Relaxed structures from a DFT study of P on In's site next to Si on In's site in InP (F-43m)

They can include metastable forms and reference structures, such as a clean host or a free molecule. Learned potentials proposed many of the starting structures, and made any amorphous part.

A periodic cell (In126P129Si, charge +3), relaxed in r2SCAN:
256
Lattice="-11.8135 11.8135 11.8135 11.8135 -11.8135 11.8135 11.8135 11.8135 -11.8135" pbc="T T T"
In 8.881 11.752 -8.875
P 7.377 7.376 -7.378
P 10.337 10.342 -7.359
P 7.433 13.284 -7.43
In 11.808 5.936 -5.937
In 8.843 8.845 -5.886
In 14.747 8.872 -5.919
In 5.93 11.808 -5.927
P 13.288 4.452 -4.45
P 4.451 13.29 -4.45
P 7.371 4.424 -4.423
P 10.338 7.381 -4.427
P 7.378 10.333 -4.424
P 13.29 10.334 -4.419
P 4.435 19.19 -4.435
In 11.808 2.969 -2.967
In 8.854 5.901 -2.951
In 14.783 5.895 -2.96
In 5.891 8.847 -2.952
In 2.967 11.816 -2.966
In 5.907 14.771 -2.959
In 5.905 2.945 -2.941
In 11.818 8.848 -2.942
In 8.858 11.81 -2.943
P 7.397 1.485 -1.474
P 13.278 1.485 -1.482
P 4.382 4.386 -1.469
P 10.337 4.436 -1.477
P 16.279 4.396 -1.485
P 1.48 7.402 -1.478
P 7.362 7.365 -1.477
P 13.306 7.368 -1.475
P 4.432 10.34 -1.48
P 10.334 10.326 -1.474
P 1.484 13.282 -1.48
P 7.38 13.296 -1.478
P 4.42 16.25 -1.477
In 2.913 20.709 -0.079
In 5.945 0.002 -0.001
In 11.808 -0.002 0
In 14.765 2.95 -0.011
In 8.869 2.968 0.013
In 5.884 5.891 0.009
In 11.817 5.904 0.001
In 0.005 5.958 0.006
In 8.849 8.847 -0.006
In 2.962 8.876 0.009
In 0.01 11.814 0.011
In 5.907 11.816 -0.005
In 11.812 11.812 -0.005
In 2.953 14.758 -0.003
In 2.937 2.947 0.073
P 1.238 22.342 1.239
P 16.276 1.47 1.435
P 19.254 4.346 1.429
P 7.394 -1.479 1.478
P 13.284 -1.482 1.481
P 19.178 -1.477 1.48
P 4.451 1.477 1.472
P 10.34 1.484 1.48
P 13.297 4.426 1.472
P 1.477 4.466 1.478
P 7.387 4.45 1.493
P -1.479 7.402 1.481
P 4.44 7.397 1.488
P 10.334 7.383 1.476
P 1.499 10.347 1.5
P 7.382 10.335 1.47
P -1.481 13.282 1.485
P 4.433 13.288 1.48
P 1.473 16.238 1.474
P 4.365 19.257 1.458
In 14.78 -0.004 2.932
In 2.911 0.073 2.912
In 0.072 2.947 2.938
In 17.732 2.939 2.935
In 14.777 5.896 2.945
In 11.822 8.852 2.939
In 8.859 11.818 2.927
In 5.893 14.78 2.945
In 2.935 17.733 2.936
In -0.08 20.709 2.914
In 11.814 -2.968 2.968
In 17.695 -2.975 2.974
In 8.869 0.004 2.953
In 5.925 2.974 2.972
In 11.817 2.962 2.958
In 2.974 5.937 2.975
In 8.864 5.937 2.983
In 0.007 8.876 2.963
In 5.924 8.873 2.97
In -2.967 11.816 2.968
In 2.988 11.816 2.99
In -0.004 14.758 2.954
P 7.369 -4.417 4.419
P 4.363 -1.467 4.364
P 10.341 -1.475 4.428
P 16.24 -1.477 4.432
P 7.383 1.474 4.428
P 13.305 1.477 4.413
P -1.47 4.386 4.383
P 4.441 4.447 4.442
P 10.337 4.442 4.444
P 16.261 4.417 4.412
P 1.486 7.397 4.442
P 13.292 7.377 4.424
P -1.481 10.34 4.433
P 10.333 10.342 4.414
P 1.479 13.288 4.434
P 7.387 13.289 4.421
P -1.478 16.25 4.422
P 4.418 16.261 4.419
P 1.457 19.257 4.366
P 13.282 -4.456 4.455
P 1.471 1.477 4.452
P 7.404 7.436 4.487
P 4.493 10.349 4.495
P -4.451 13.29 4.452
In 5.889 -5.885 5.89
In 11.8 -5.933 5.938
In 17.706 -5.918 5.917
In 14.759 -2.961 5.914
In 8.851 -2.941 5.896
In -0.002 0.002 5.946
In 5.872 0.004 5.873
In 11.824 0.002 5.895
In -2.942 2.945 5.906
In 14.778 2.947 5.894
In 2.971 2.974 5.926
In 8.864 2.951 5.91
In 0.008 5.891 5.886
In 5.924 5.925 5.925
In 11.824 5.913 5.918
In -2.953 8.847 5.892
In 2.969 8.873 5.925
In -5.928 11.808 5.932
In -0.006 11.816 5.908
In 11.777 11.786 5.917
In -2.96 14.771 5.908
In 2.944 14.78 5.894
In 8.811 14.757 5.924
In 8.908 8.91 5.954
In 5.967 11.856 5.969
P 7.379 -7.358 7.38
P 16.22 -4.454 7.393
P 4.418 -4.417 7.37
P 10.337 -4.414 7.379
P 7.358 -1.47 7.359
P 13.294 -1.47 7.379
P -1.475 1.485 7.398
P 4.427 1.474 7.384
P 10.339 1.47 7.376
P -4.424 4.424 7.372
P 7.388 4.431 7.389
P 13.292 4.421 7.379
P 1.492 4.45 7.389
P -1.478 7.365 7.363
P 4.486 7.436 7.405
P 10.342 7.407 7.426
P -4.425 10.333 7.379
P 1.469 10.335 7.383
P -7.431 13.284 7.434
P -1.479 13.296 7.381
P 4.42 13.289 7.388
P 10.198 13.164 7.515
P 7.601 10.494 7.602
In 8.845 -5.862 8.846
In 8.847 0 8.848
In 14.765 5.9 8.844
In -5.887 8.845 8.844
In 11.842 8.892 8.848
In 5.923 14.757 8.812
In 11.716 -8.906 8.918
In 14.734 -5.928 8.872
In 5.895 -2.941 8.852
In 11.812 -2.932 8.859
In 2.952 0.004 8.87
In 11.818 2.935 8.856
In 0.011 2.968 8.87
In 5.909 2.951 8.865
In -2.952 5.901 8.855
In 2.982 5.937 8.865
In 8.868 5.888 8.869
In -0.007 8.847 8.851
In 5.953 8.91 8.909
In -8.876 11.752 8.882
In -2.944 11.811 8.859
In 2.926 11.818 8.86
Si 8.901 11.894 8.902
P 7.514 13.164 10.199
P 10.336 -7.337 10.337
P 7.378 -4.414 10.338
P 4.427 -1.475 10.342
P 10.335 -1.464 10.336
P 1.479 1.483 10.341
P 7.375 1.47 10.34
P -1.478 4.435 10.338
P 4.443 4.442 10.338
P 10.335 4.41 10.336
P -4.428 7.381 10.339
P 1.475 7.383 10.335
P 7.425 7.407 10.343
P 13.254 7.387 10.328
P -7.36 10.342 10.338
P -1.476 10.326 10.335
P 4.413 10.342 10.334
P 10.356 10.603 10.357
P 13.114 -10.494 10.503
In 8.916 -8.906 11.718
P 11.764 -11.759 11.765
In 5.937 -5.933 11.801
In 2.967 -2.967 11.815
In 8.858 -2.932 11.813
In 5.894 0.003 11.825
In 8.855 2.935 11.819
In -2.968 2.969 11.809
In 2.957 2.962 11.818
In -5.938 5.936 11.809
In -0.001 5.904 11.818
In 5.917 5.913 11.825
In 11.807 5.875 11.808
In -2.943 8.848 11.819
In 2.938 8.852 11.823
In 8.847 8.892 11.843
In 5.916 11.786 11.778
P 10.501 -10.494 13.116
P 4.454 -4.456 13.283
P 1.48 -1.482 13.285
P 7.378 -1.47 13.295
P -1.483 1.485 13.279
P 4.412 1.477 13.306
P 1.471 4.426 13.298
P 7.378 4.421 13.293
P -4.451 4.452 13.289
P -1.476 7.368 13.307
P 4.423 7.377 13.293
P 10.327 7.387 13.255
In 8.871 -5.928 14.735
In -5.92 8.872 14.748
In 5.913 -2.961 14.761
In 2.931 -0.004 14.781
In -0.012 2.95 14.766
In 5.893 2.947 14.779
In -2.962 5.895 14.784
In 2.944 5.896 14.778
In 8.843 5.9 14.766
P 7.392 -4.454 16.221
P 4.431 -1.477 16.241
P 1.434 1.47 16.277
P -1.487 4.396 16.28
P 4.411 4.417 16.262
In 5.916 -5.918 17.707
In 2.973 -2.975 17.696
In 2.934 2.939 17.733
P 1.479 -1.477 19.179
P 1.428 4.346 19.255

A periodic cell (In126P129Si, charge +2, net moment 1 μB), relaxed in r2SCAN:
256
Lattice="-11.8135 11.8135 11.8135 11.8135 -11.8135 11.8135 11.8135 11.8135 -11.8135" pbc="T T T"
In 11.812 11.806 -11.803
In 8.825 11.757 -8.811
P 13.303 7.379 -7.38
P 10.363 10.327 -7.391
In 8.809 8.908 -5.973
In 11.809 5.918 -5.914
In 17.722 5.886 -5.887
P 10.275 7.401 -4.494
P 7.316 10.355 -4.498
P 13.283 4.436 -4.435
P 19.184 4.395 -4.393
P 16.244 7.364 -4.413
In 5.902 2.987 -2.989
In 11.8 2.966 -2.965
In 8.842 5.924 -2.973
In 5.895 8.872 -2.967
In 11.779 8.865 -2.989
In 8.833 11.814 -2.99
In 5.914 14.777 -2.95
In 17.71 2.91 -2.903
In 14.762 5.886 -2.934
In 2.949 11.818 -2.939
P 10.322 4.445 -1.496
P 4.424 4.453 -1.504
P 7.37 7.396 -1.493
P 13.268 7.39 -1.503
P 4.429 10.338 -1.478
P 10.314 10.343 -1.504
P 1.475 13.291 -1.471
P 7.387 13.292 -1.484
P 4.431 16.246 -1.479
P 19.134 1.401 -1.358
P 16.23 4.39 -1.431
In 5.902 0.016 -0.015
In 11.839 0.044 0.035
In 14.723 2.928 0.035
In 20.653 2.935 0.023
In 2.95 2.965 -0.016
In 8.843 2.97 -0.019
In 5.899 5.915 -0.009
In 11.797 5.923 -0.019
In 17.71 5.905 0.008
In 2.951 8.855 0
In 8.851 8.867 -0.009
In 14.751 8.864 -0.014
In 0.005 11.802 0.001
In 5.911 11.815 0
In 11.802 11.817 -0.016
In 2.964 14.762 0.001
In 0.038 17.693 -0.028
In 17.626 -0.092 0.118
P 7.371 -1.471 1.47
P 22.098 1.419 1.493
P 4.426 1.488 1.465
P 10.315 1.486 1.473
P 1.456 4.41 1.475
P 7.377 4.437 1.47
P 19.154 4.397 1.49
P 13.281 4.452 1.473
P 4.423 7.378 1.477
P 10.329 7.39 1.47
P 1.476 10.328 1.478
P 7.388 10.343 1.477
P 13.279 10.341 1.465
P -1.469 13.278 1.48
P 4.439 13.291 1.478
P 1.488 16.236 1.48
P -1.428 19.178 1.462
P 13.421 -1.31 1.641
P 16.076 1.345 1.641
In 8.836 0.004 2.948
In 11.818 2.948 2.914
In 5.899 2.96 2.947
In 2.939 5.897 2.948
In 8.869 5.898 2.946
In 14.762 5.931 2.948
In -0.008 8.848 2.949
In 5.911 8.856 2.948
In 11.807 8.868 2.947
In 2.953 11.814 2.949
In 8.87 11.827 2.948
In 5.919 14.774 2.949
In 0.036 20.666 2.946
In 5.903 -2.953 2.958
In 11.832 -2.91 2.984
In 2.962 0.007 2.954
Si 14.726 0.041 2.985
In -0.025 2.927 2.956
In 17.677 2.934 2.984
In -2.949 11.801 2.954
In -0.001 14.767 2.95
In 2.965 17.716 2.954
P 16.061 -1.295 4.26
P 13.391 1.375 4.293
P 13.29 -4.422 4.428
P 4.429 -1.475 4.437
P 10.317 -1.47 4.429
P 1.482 1.485 4.434
P 7.371 1.48 4.426
P 19.188 1.477 4.428
P -1.475 4.432 4.432
P 4.424 4.433 4.428
P 10.358 4.409 4.422
P 16.237 4.45 4.429
P -4.42 7.39 4.437
P 1.474 7.38 4.428
P 7.39 7.377 4.426
P 13.286 7.395 4.426
P -1.472 10.33 4.432
P 4.432 10.335 4.425
P 10.334 10.343 4.428
P -4.426 13.277 4.434
P 1.475 13.292 4.432
P 7.387 13.293 4.428
P 4.437 16.239 4.432
P -1.489 16.256 4.428
In 2.964 -2.961 5.918
In 8.847 -2.965 5.912
In 14.724 -2.881 5.852
In 0.015 0.012 5.914
In 5.9 0.007 5.914
In 11.834 -0.021 5.87
In 17.648 0.042 5.852
In 8.86 2.947 5.892
In 14.788 2.932 5.87
In -2.945 2.963 5.911
In 2.951 2.973 5.922
In -5.896 5.919 5.912
In 0.006 5.912 5.918
In 5.905 5.906 5.899
In 11.82 5.907 5.892
In -2.933 8.858 5.927
In 2.952 8.861 5.896
In 8.861 8.861 5.899
In -5.9 11.803 5.919
In -0.003 11.814 5.905
In 5.906 11.815 5.896
In 11.794 11.815 5.922
In -2.965 14.771 5.9
In 2.952 14.77 5.905
In 8.854 14.761 5.918
P 16.225 -4.363 7.315
P 10.367 1.472 7.342
P 13.294 4.4 7.342
P -4.448 16.305 7.32
P 10.33 -4.439 7.386
P 1.478 -1.478 7.382
P 7.378 -1.48 7.38
P 13.282 -1.462 7.39
P -1.475 1.481 7.382
P 4.426 1.49 7.394
P 16.228 1.485 7.39
P -4.422 4.436 7.386
P 7.383 4.422 7.371
P 1.486 4.458 7.415
P -7.381 7.388 7.38
P -1.442 7.396 7.42
P 4.426 7.384 7.381
P 10.344 7.383 7.371
P -4.41 10.337 7.401
P 1.478 10.334 7.385
P 7.382 10.341 7.381
P 13.277 10.341 7.394
P -7.383 13.288 7.382
P -1.483 13.297 7.379
P 4.433 13.288 7.385
P 10.308 13.28 7.416
In 14.766 -5.88 8.824
In 8.879 -0.008 8.831
In 11.826 2.94 8.843
In 8.884 5.882 8.826
In 14.775 5.887 8.831
In 5.914 8.853 8.836
In 2.945 11.821 8.844
In 11.803 -8.864 8.868
In 8.852 -5.921 8.869
In 5.906 -2.96 8.863
In 11.803 -2.961 8.863
In 2.952 0.004 8.864
In 0.004 2.964 8.868
In 5.91 2.964 8.868
In -2.939 5.914 8.869
In 2.962 5.944 8.901
In -5.901 8.861 8.863
In 0.043 8.87 8.911
In 11.803 8.856 8.868
In -8.865 11.815 8.864
In -2.933 11.818 8.88
In 8.823 11.804 8.901
P 13.28 -10.34 10.341
P 7.378 -4.44 10.341
P 13.288 -4.434 10.33
P 4.428 -1.479 10.332
P 10.334 -1.478 10.334
P 1.479 1.487 10.341
P 7.393 1.464 10.314
P 10.35 4.417 10.32
P -4.42 7.389 10.341
P 7.399 7.368 10.297
P 13.303 7.373 10.314
P -7.381 10.339 10.332
P 4.433 10.334 10.324
P -4.437 13.312 10.311
P 1.473 13.294 10.327
P 10.316 -7.405 10.353
P -1.456 4.45 10.353
P 4.438 4.455 10.368
P -1.437 10.35 10.383
P 10.311 10.328 10.368
P 1.552 7.446 10.456
In 11.806 -5.917 11.811
In 8.856 -2.96 11.812
In 5.914 -0.01 11.802
In 8.887 2.915 11.785
In -2.943 2.96 11.811
In 2.96 2.955 11.824
In -5.901 5.91 11.812
In 0.018 5.927 11.836
In 5.99 5.889 11.803
In 8.878 8.777 11.803
In -8.85 8.852 11.802
In -2.952 8.87 11.821
In 3.045 8.954 11.931
P 4.424 -4.418 13.283
P 10.324 -4.447 13.288
P 7.384 -1.48 13.289
P -1.457 1.497 13.289
P 4.43 1.462 13.284
P -4.414 4.443 13.288
P 7.403 4.381 13.276
P 1.534 4.482 13.306
P -7.38 7.383 13.289
P -1.444 7.426 13.303
P -10.322 10.337 13.284
P 4.67 7.49 13.416
P 7.276 10.097 13.416
In 8.893 5.873 14.688
P 5.989 8.778 14.707
In 8.841 -5.922 14.77
In 5.906 -2.95 14.772
In 2.946 -0.009 14.768
In 5.914 2.917 14.76
In 0.026 2.978 14.77
In -2.938 5.925 14.77
In 3.01 5.942 14.816
P 7.29 7.477 16.007
P 1.468 1.471 16.247
P -1.479 4.428 16.246
P 4.439 4.403 16.236
P 4.428 -1.476 16.251
P -4.437 7.373 16.25
In 2.946 -2.947 17.727
In 2.941 2.938 17.727
In -0.01 5.898 17.725
In 5.859 5.958 17.654
P 1.472 4.428 19.196

A periodic cell (In126P129Si, charge +1), relaxed in r2SCAN:
256
Lattice="-11.8135 11.8135 11.8135 11.8135 -11.8135 11.8135 11.8135 11.8135 -11.8135" pbc="T T T"
In 11.809 11.81 -11.799
P 10.363 10.32 -7.389
In 8.803 8.87 -5.995
In 11.82 5.909 -5.91
In 17.723 5.879 -5.881
In 8.856 14.764 -5.917
P 7.293 10.358 -4.556
P 10.285 7.396 -4.494
P 13.292 4.43 -4.427
P 19.18 4.387 -4.383
P 16.243 7.363 -4.413
In 11.803 2.963 -2.959
In 8.843 5.923 -2.979
In 5.891 8.875 -3.009
In 11.779 8.865 -2.995
In 8.81 11.801 -3.031
In 5.909 14.78 -2.958
In 17.713 2.898 -2.878
In 14.766 5.885 -2.929
P 13.283 1.484 -1.476
P 10.319 4.447 -1.497
P 4.418 4.465 -1.524
P 7.362 7.404 -1.513
P 13.269 7.396 -1.505
P 4.43 10.337 -1.499
P 10.301 10.348 -1.524
P 1.474 13.292 -1.473
P 7.387 13.287 -1.502
P 4.433 16.25 -1.48
P 16.228 4.391 -1.423
P 19.12 1.384 -1.322
In 5.902 0.017 -0.012
In 11.834 0.046 0.049
In 14.72 2.932 0.049
In 20.651 2.928 0.03
In 2.951 2.976 -0.026
In 8.832 2.976 -0.024
In 5.894 5.924 -0.026
In 11.791 5.934 -0.024
In 17.712 5.905 0.012
In 2.954 8.856 -0.018
In 8.843 8.873 -0.026
In 14.75 8.865 -0.012
In 0.008 11.796 -0.005
In 5.91 11.812 -0.018
In 11.79 11.815 -0.026
In 2.97 14.759 -0.005
In 0.051 17.689 -0.034
In 17.622 -0.123 0.194
P 7.369 -1.471 1.473
P 22.094 1.414 1.504
P 4.423 1.495 1.461
P 10.298 1.501 1.469
P 1.457 4.413 1.474
P 7.366 4.449 1.462
P 19.153 4.398 1.495
P 13.265 4.468 1.469
P 4.421 7.382 1.469
P 10.317 7.401 1.462
P 1.482 10.323 1.472
P 7.384 10.345 1.469
P 13.271 10.343 1.461
P -1.46 13.268 1.478
P 4.444 13.284 1.472
P 1.498 16.226 1.478
P -1.41 19.16 1.454
P 13.405 -1.276 1.662
P 16.043 1.361 1.662
In 8.836 0.009 2.949
In 5.895 2.968 2.944
In 11.763 3.004 2.913
In 2.939 5.901 2.946
In 8.842 5.924 2.941
In 14.757 5.93 2.948
In -0.002 8.847 2.948
In 5.905 8.861 2.943
In 11.798 8.871 2.944
In 2.967 11.799 2.945
In 8.865 11.827 2.946
In 0.038 14.729 2.949
In 5.919 14.768 2.948
In -2.838 17.605 2.87
In 0.032 20.66 2.945
In 5.903 -2.955 2.961
In 11.837 -2.902 2.984
In 20.62 -0.083 2.997
In 2.96 0.012 2.952
Si 14.652 0.114 3.05
In -0.027 2.927 2.954
In 17.668 2.929 2.984
In -2.943 11.799 2.957
In 2.967 17.71 2.957
P 15.984 -1.217 4.196
P 13.298 1.468 4.297
P 13.302 -4.408 4.425
P 4.427 -1.474 4.435
P 10.313 -1.465 4.431
P 1.482 1.489 4.435
P 7.366 1.485 4.424
P 19.174 1.464 4.425
P -1.475 4.432 4.435
P 4.422 4.439 4.431
P 10.316 4.45 4.428
P 16.232 4.453 4.431
P -4.414 7.392 4.438
P 1.476 7.381 4.433
P 7.374 7.392 4.434
P 13.281 7.401 4.424
P -1.465 10.328 4.436
P 4.436 10.33 4.433
P 10.327 10.345 4.431
P -4.423 13.274 4.434
P 1.502 13.265 4.441
P 7.386 13.29 4.433
P -1.429 16.195 4.439
P 4.439 16.231 4.436
P 1.493 19.189 4.434
In 14.734 -2.795 5.798
In 17.561 0.033 5.798
In 2.963 -2.961 5.917
In 8.848 -2.966 5.909
In 0.01 0.008 5.907
In 5.898 0.008 5.911
In 11.824 0 5.872
In 14.767 2.942 5.872
In 2.949 2.978 5.926
In 8.847 2.956 5.895
In -5.895 5.918 5.909
In 0.005 5.912 5.923
In 5.898 5.913 5.909
In 11.81 5.92 5.895
In -2.927 8.857 5.932
In 2.953 8.86 5.908
In 8.853 8.869 5.909
In -5.9 11.803 5.917
In 0.007 11.805 5.916
In 5.907 11.813 5.908
In 11.789 11.818 5.926
In -2.956 14.76 5.904
In 2.962 14.76 5.916
In 8.855 14.761 5.923
P 16.222 -4.34 7.257
P 10.351 1.482 7.346
P 13.284 4.416 7.346
P -4.443 16.295 7.32
P 10.33 -4.442 7.382
P 1.479 -1.475 7.38
P 7.375 -1.483 7.376
P 13.264 -1.454 7.39
P -1.478 1.482 7.374
P 4.424 1.488 7.392
P 16.22 1.502 7.39
P -4.419 4.437 7.382
P 7.375 4.427 7.377
P 1.488 4.464 7.425
P -7.378 7.391 7.376
P -1.434 7.4 7.431
P 4.424 7.388 7.399
P 10.339 7.391 7.377
P -4.41 10.337 7.401
P 1.486 10.331 7.404
P 7.378 10.342 7.399
P 13.278 10.342 7.392
P -1.477 13.288 7.387
P 4.436 13.281 7.404
P 10.302 13.278 7.425
In 14.779 -5.857 8.783
In 8.874 -0.011 8.829
In 11.823 2.943 8.842
In 8.882 5.884 8.833
In 14.777 5.892 8.829
In -5.912 14.801 8.819
In 11.804 -8.859 8.865
In 8.854 -5.923 8.868
In 5.905 -2.96 8.864
In 11.799 -2.956 8.856
In 2.95 0.005 8.864
In 14.756 0.01 8.86
In -0.002 2.962 8.865
In 5.905 2.961 8.871
In -2.938 5.912 8.868
In 2.961 5.949 8.925
In -5.901 8.861 8.864
In 0.055 8.867 8.936
In 5.913 8.854 8.865
In 11.805 8.861 8.871
In -8.866 11.816 8.865
In -2.932 11.814 8.885
In 2.952 11.814 8.875
In 8.817 11.806 8.925
P 13.279 -10.337 10.341
P 7.378 -4.441 10.342
P 13.293 -4.434 10.312
P 4.426 -1.479 10.333
P 10.33 -1.481 10.333
P 1.476 1.487 10.341
P 7.39 1.456 10.311
P 10.352 4.415 10.322
P -4.42 7.388 10.342
P 7.405 7.361 10.307
P 13.31 7.376 10.311
P -7.382 10.34 10.333
P -4.443 13.311 10.309
P 10.315 -7.407 10.356
P 4.442 4.447 10.372
P -1.453 4.452 10.356
P 4.435 10.331 10.361
P 10.319 10.324 10.372
P -1.439 10.352 10.391
P 1.569 7.46 10.492
In 11.813 -5.914 11.801
In 8.856 -2.96 11.814
In 5.912 -0.01 11.806
In 8.891 2.902 11.78
In -2.946 2.954 11.801
In 2.956 2.957 11.828
In -5.901 5.911 11.814
In 0.024 5.929 11.844
In 5.988 5.885 11.816
In 8.881 8.778 11.816
In -8.851 8.854 11.806
In -2.952 8.868 11.825
In 3.076 8.958 12.007
P 4.424 -4.417 13.286
P 10.329 -4.446 13.285
P 7.385 -1.48 13.292
P -1.461 1.496 13.287
P 4.429 1.462 13.287
P -4.414 4.437 13.285
P 7.42 4.362 13.267
P 1.538 4.485 13.317
P -7.381 7.382 13.292
P -1.445 7.426 13.308
P -10.323 10.338 13.287
P 4.721 7.465 13.437
P 7.301 10.045 13.437
In 8.845 -5.923 14.768
In 5.908 -2.95 14.775
In 2.941 -0.007 14.766
In 5.92 2.921 14.758
In 0.026 2.98 14.768
In -2.938 5.921 14.768
In 3.035 5.96 14.811
P 6.067 8.699 14.805
P 7.421 7.345 15.989
P 4.427 -1.475 16.248
P 1.464 1.471 16.249
P -1.48 4.428 16.248
P 4.446 4.403 16.238
P -4.439 7.367 16.252
In 5.896 5.963 17.633
In 2.945 -2.945 17.725
In 2.945 2.942 17.72
In 0.002 5.911 17.71
P 4.428 1.474 19.193
P 1.471 4.43 19.187
